* m-HfO2 (011) slab in vacuum (P21/c, 4 cation layers), no adsorbates: r2SCAN on r2SCAN+rVV10 geometries (remark: not checked against measurements) surface energy per unit area (mean of both faces) 1.68 J m⁻², excess energy over the monoclinic bulk crystal (space group P21/c) 978.3 meV per cation, size of the vacuum-level shift from one face to the other 0.00 eV
* free-standing (011) slab of polar orthorhombic (Pca21) Hf0.5Zr0.5O2 with 4 cation layers, polar c axis, layer-by-layer Hf/Zr ordering, coverage of 3 H2O on each face with 1 H⁺ relocated from the positive to the negative face, both per 37 Å²: r2SCAN+rVV10 (remark: not checked against measurements) surface energy per unit area (mean of both faces, relative to the crystal and free H2O at 0 K) -0.09 J m⁻², ΔE vs. bulk m-phase (P21/c) and free H2O at 0 K -13.3 meV per cation, parent-crystal ΔE vs. bulk monoclinic (P21/c) 38.7 meV per cation, reaction energy ΔE_rxn for H2O uptake (per cell, bare-film reference, negative if downhill) -9.884 eV
* m-ZrO2 (-101) slab in vacuum (P21/c, 8 cation layers), clean film held at +1.5% biaxial lattice strain: r2SCAN on r2SCAN+rVV10 geometries (remark: not checked against measurements) surface energy per unit area (mean of both faces, relative to the equally strained crystal) 1.39 J m⁻², excess energy over the strain-free bulk monoclinic polymorph (P21/c) 409.1 meV per cation, energy of the bulk counterpart under the same strain above the strain-free bulk P21/c phase 14.9 meV per cation, size of the vacuum-level shift from one face to the other 0.00 eV